{"compound": "A-La₂O₃", "system": "Zr_La–Y_La, defect charge +1, O site with CN = 4, host d(O–La) = 2.37–2.45 Å", "method": "DFT (r2SCAN)", "Bader charge of La (mean over 2 atoms 3.6 Å from the defect's centre) [e]": 2.09, "Bader charge of La (mean over 2 atoms 4.3 Å from the defect's centre) [e]": 2.09, "Bader charge of O (one atom 4.5 Å from the defect's centre) [e]": -1.37, "Bader charge of O (mean over 2 atoms 5.4 Å from the defect's centre) [e]": -1.39, "Bader charge of O (one atom 6.3 Å from the defect's centre) [e]": -1.37}